[RPBE] F segregant at the O-terminated Cu(111)/SiO2(0001) coincidence interface (SiO2 as α-quartz), area per solute 0.66 nm², supercell with 4:1 surface cells, rotation angle 0°, in-plane strains in SiO2 of 2.8% and 2.8% (remark: not checked against measurements; an idealized interface, with no sites tried inside the SiO2): minimum segregation energy over all sites, relative to a substitutional site in bulk Cu (negative if bound) = -1.70 eV
[DD-r2SCAN] bixbyite indium oxide, molybdenum substitutional on indium, on In bonded to 6 O at 2.19 Å on average, magnetization 1 μB per cell at charge +2 and 2 μB per cell at charge +1, not the lowest-energy form at charge +2 (remark: the host also self-traps holes; such values missed their lab check): vertical emission energy for radiative capture of a hole by the defect in charge state +1 = 1.51 eV, vertical photoionisation energy for hole release from charge state +2 = 3.39 eV
[r2SCAN-D4//ωB97X-D3(BJ)] the gas-phase dissociative ionization e⁻ + MnH2 → MnH⁺ + H + 2 e⁻ (remark: not checked against measurements): 0 K thermochemical limit for the reaction = 10.00 eV
[HSE06 hybrid DFT] InGaZnO4 (space group P2/m), Se on O's site, with its cations ordered, on the O site with 2 Ga + 2 Zn neighbours at a mean 2.03 Å, net spin 0 μB at charge +2 and 1 μB at charge +1 (remark: one charge is never the lowest (negative U); one vibration describes it poorly; from an extrapolated curve; such barriers missed their lab check, and real ones can be far lower): ΔE_b for electron capture, q = +2 (classical, from potential energy curves along the configuration coordinate) = 0.20 eV, E_b (Marcus), electron capture, q = +2 = 0.03 eV, E_b (Marcus), hole capture, q = +1 = 0.07 eV
[PBE0-D3(BJ) on r2SCAN+rVV10 geometries] silicon-rich hydrogenated amorphous silicon nitride (SiN:H) with 13% H (modelled as Si52N56H16), reaction Si-N + H2O → Si-OH + H-N of one molecule with one Si-N bond, at one 1.78 Å bond picked for a low transition state, with the attacked Si bonded to 3 N and 1 Si, and the leaving N to 3 Si at angles of 103° and 113° to the bond (remark: barely checked against measurements; the glass is a bond-switching model; probably about 0.2 eV too low, to judge by coupled cluster on molecules): transition-state energy relative to the gas-phase molecule and pristine glass = -0.15 eV, E_a (from the molecule's lowest state next to the bond) = 0.43 eV
[CCSD(T)//ωB97X-D3(BJ)] gas-phase ion-pair formation e⁻ + Ta(NtBu)H2 → TaH2⁻ + NtBu⁺ (rearranged) + e⁻ (remark: not checked against measurements; a ground state's spin is unsure): 0 K thermochemical limit for the reaction = 11.69 eV
[HSE06 hybrid DFT] diamond-cubic germanium (space group Fd-3m), substitutional tellurium atom paired with a germanium vacancy, ground-state configuration along the migration path (remark: the same calculation in r2SCAN missed its lab check): relaxation volume at charge -2, Fermi level at the top of the valence band = -6.3 Å3, relaxation volume at charge -2, Fermi level at the bottom of the conduction band = -22.5 Å3
[r2SCAN meta-GGA] beta-silicon nitride, hafnium substitutional on silicon, lowest-energy configuration for each charge state (remark: the supercell may bias an open shell's anisotropy; not checked against measurements): dE_f/dε_∥ ((001) biaxial strain, tension positive, charge state -1, E_F = E_VBM) = -273 meV/%, minimum ∂E_form/∂ε over orientations, uniaxial tension along [100] with lateral relaxation, charge state -1, Fermi level at E_v = -166 meV/%, max ∂E_form/∂ε for [100] uniaxial stress, tension positive, maximum taken over orientations, charge state q = -1, ε_F = VBM = -27 meV/%